First-principles data

## MgP₆N₁₂H₄ (Cmce, #64)
HSE06 results
calculated smallest valence-to-conduction band separation at the same k-point: 5.68 eV
calculated band gap including spin-orbit coupling: 5.64 eV

## MgIrB (P6₂22, #180)
r2SCAN results
n(Ir 5d) per atom summed over filled states: 8.1
occupied Ir 5d band centre relative to EF: -3.47 eV
n(B 2p) per atom summed over filled states: 2.8
occupied B 2p band centre relative to EF: -4.78 eV